Simulation summary

Calculations on orthorhombic Sc2TiS4 [Cmmm] with WC yield a calculated bandgap energy of 0.00 eV.
With DSH, we obtain for rhombohedral CaAgSeI [R-3m] a calculated bandgap energy of 3.38 eV.